DFT results

We ran PET-OMat-S (machine-learned potential) on SrMnInP [P4/nmm] (remark: without LO-TO splitting) and found that its ω_max(Γ) is 346 cm-1. When LaCoAl₄ [Cmcm] is calculated with SevenNet-l3i5 (machine-learned potential) (remark: without LO-TO splitting), the ω_max(Γ) is 374 cm-1. When PdTe [Fm-3m] (+1.5% biaxial strain in the (001) plane) is calculated with DFT (PBEsol) (remark: without LO-TO splitting), the ω_max(Γ) is 155 cm-1. When ordered AlAs₀.₈Sb₀.₂ [I4̄] is calculated with GFN1-xTB (tight binding) (remark: without LO-TO splitting), the ω_max(Γ) is 354 cm-1. When Cd₃P₂O₈ [P1̄] is calculated with DFT (PBEsol) (remark: without LO-TO splitting), the ω_max(Γ) is 1029 cm-1. When Pt7Pd2 [P-62m] is calculated with DFT (PBEsol) (remark: without LO-TO splitting), the ω_max(Γ) is 202 cm-1. When ReCo2Si [Fm-3m] is calculated with SevenNet-0 (machine-learned potential) (remark: without LO-TO splitting), the ω_max(Γ) is 239 cm-1. When YbCd₂P₂ [P3̄m1] is calculated with MACE-MPA-0 (machine-learned potential) (remark: without LO-TO splitting), the ω_max(Γ) is 254 cm-1. When Sc₂AsBi [P4/mmm] is calculated with MACE-MPA-0 (machine-learned potential) (remark: without LO-TO splitting), the ω_max(Γ) is 242 cm-1. When CdScAu [P6̄2m] is calculated with PET-OMat-S (machine-learned potential) (remark: without LO-TO splitting), the ω_max(Γ) is 189 cm-1. We ran DFT (PBEsol) on ScInS₂ [R3̄m] (remark: without LO-TO splitting) and found that its ω_max(Γ) is 317 cm-1. When Nb₂VMo [P4/mmm] is calculated with HSE06 hybrid DFT (remark: without LO-TO splitting), the ω_max(Γ) is 264 cm-1. When Fe₃Pd [Pmmn] is calculated with DFT (PBEsol) (remark: without LO-TO splitting), the ω_max(Γ) is 272 cm-1. We ran SevenNet-l3i5 (machine-learned potential) on La₂LuSn₂ [Immm] (remark: without LO-TO splitting) and found that its ω_max(Γ) is 135 cm-1. We ran PET-MAD-S 1.6 (machine-learned potential) on FrCs₂Ag₃Sb₂ [R3̄m] (remark: without LO-TO splitting) and found that its ω_max(Γ) is 191 cm-1. We ran SevenNet-l3i5 (machine-learned potential) on HfRuNiSi₂ [Cccm] (remark: without LO-TO splitting) and found that its ω_max(Γ) is 488 cm-1.